DFT results

r²SCAN run on Zr2FeIn [P4/mmm] (remark: doubtful: it relaxed to a cell whose proportions differ from the given one's by over 8%) finished: magnetic moment per atom = 0.23 Bohr magnetons per atom
HISS run on Mn2Ge [P6_3/mmc] finished: magnetic moment per atom = 2.27 Bohr magnetons per atom